| formula | symmetry | method | total magnetic moment per atom [μ_B/atom] |
|---|---|---|---|
| RuSb2Te | #2 | r2SCAN+rVV10 | 0.0 |